Compound, Symmetry, System, Theory, Remark, Result
BaCaNi2Ru2Ge4, "C222, orthorhombic", -, r2SCAN, -, DOS near E_F (about ±0.2 eV) 0.368 states/eV per atom
VMoC, "P31m, trigonal", -, WC, -, ΔH_f -0.39 eV per atom
FePdCu2, "P4mm, tetragonal", -1% axial strain in the [100] direction, r2SCAN, -, lattice constant c 7.102 Å; ρ 9.543 g/cc; average nearest-neighbor distance 2.550 Å; minimum distance from Fe to its nearest neighbors 2.563 Å; longest center-to-vertex distance in the Fe coordination polyhedron 2.676 Å; mean transverse normal strain 0.377 %
GaAl2As2Sb, I-4m2, +1.5% uniaxial strain along [100], evGW@r2SCAN, -, computed smallest direct gap 1.974 eV
MgCdHg3O5, P1, -, PBEsol, -, elastic Debye temperature θ_D 192.8 K
Mg2NbAg3, "P4/mmm, tetragonal", -, AM05, -, DOS near E_F (about ±0.2 eV) 0.484 states/eV per atom
La4Mg3Ga, "R-3m, rhombohedral", -, HISS, -, average volume per atom 30.4 A^3/atom
FeB-type TiSi, "Pnma, orthorhombic", -, PBEsol, without LO-TO splitting, highest-frequency Γ mode without LO–TO splitting 465 1/cm
3R-Ta2CS2, -, -, rVV10, -, DOS near E_F (about ±0.2 eV) 0.286 states/eV per atom
Ni2Cu2Al, "I4/mmm, tetragonal", under biaxial strain of +1% in the (001) plane, PBEsol, -, average volume per atom 11.3 A^3/atom
PdNiSn, "P42/mmc, tetragonal", in the CuNiSn lattice, r2SCAN, -, average nearest-neighbor distance 2.510 Å; mean distance d_avg of the 10 nearest atoms from the Pd site 2.741 Å
Cs2Na3LiAsP, "Pm, monoclinic", -, r2SCAN, -, ΔH_f -0.49 eV per atom
Ga7NP6, "I-4m2, tetragonal", -, PET-OMAD-S (machine-learned potential), without LO-TO splitting, highest-frequency Γ mode without LO–TO splitting 465 1/cm
NbOClBr2, "C2, monoclinic", -, SevenNet-l3i5+D3(BJ) (machine-learned potential), -, ΔH_f -1.57 eV per atom
In2AlBAs4, Amm2, +0.75% biaxial strain in the (001) plane, MACE-MPA-0+D3(BJ) (machine-learned potential), -, average volume per atom 23.3 A^3/atom
GaAlN2, P4/mmm, -, PBEsol, -, average volume per atom 8.9 A^3/atom